First-principles data

Crystal, Symmetry, Method, Mass fraction released as Te in the first step [%]
Rb3CaY3Te7, "R3m, #160", r²SCAN+rVV10, 29.6